DFT results

| Crystal | Space group | Functional | Bulk density of states at the Fermi level [states/(eV atom)] |
|---|---|---|---|
| ZrSi2 | Cmcm | DFT (r2SCAN) | 0.206 |